Computed values

C6H18N2O6S2Zn in C2/c, No. 15; r2SCAN+rVV10; 11 component of the elastic stiffness tensor in Voigt notation 18.2 GPa; 12 component of the elastic stiffness tensor in Voigt notation 11.5 GPa; 13 component of the elastic stiffness tensor in Voigt notation 14.0 GPa; 22 component of the elastic stiffness tensor in Voigt notation 30.0 GPa; 23 component of the elastic stiffness tensor in Voigt notation 26.3 GPa; 33 component of the elastic stiffness tensor in Voigt notation 70.6 GPa
Mn11Fe(PO4)12 in Pm, No. 6; r2SCAN+U; 44 component of the elastic stiffness tensor in Voigt notation 10.2 GPa; 55 component of the elastic stiffness tensor in Voigt notation 54.2 GPa; 66 component of the elastic stiffness tensor in Voigt notation 21.7 GPa; 15 component of the elastic stiffness tensor in Voigt notation -0.5 GPa; 25 component of the elastic stiffness tensor in Voigt notation -1.7 GPa; 35 component of the elastic stiffness tensor in Voigt notation -0.2 GPa